When the (001) face of Co2Ir (#12) (11.6 Å film) is calculated with PET-OMat-S (machine-learned potential), the surface energy σ is 2.29 J/m^2.
We ran DFT-r2SCAN on the (10-10) face of Sn2CuAu (#164) (11.0 Å film) and found that its surface energy σ is 0.73 J/m^2.
When the (10-10) face of RhRu5 (#155) (4.0 Å film) is calculated with vdW-DF-C09 (remark: doubtful: it includes the strain energy of another functional's geometry), the surface energy σ is 3.84 J/m^2.
We ran DFT-PBEsol on the (11-20) face of Bi2AsS (#166) (6.0 Å film) and found that its surface energy σ is 0.57 J/m^2.
When the (10-10) surface of NbCrSi (P-62m) (11.4 Å film) is calculated with DFT-PBEsol, the surface energy σ is 3.12 J/m^2.
We ran MACE-MPA-0 (machine-learned potential) on the (100) face of Ag3PtMg2O6 (#12) (7.6 Å film) and found that its surface energy σ is 0.77 J/m^2.
We ran DFT-PBEsol on the (110) surface of Zr2AuAg (P4/mmm) (4.3 Å film) and found that its surface energy σ is 1.62 J/m^2.
We ran DFT-HSE06 on the (11-20) face of RhCaSb2 (#160) (8.5 Å film) (remark: doubtful: it includes the strain energy of another functional's geometry) and found that its surface energy σ is 0.71 J/m^2.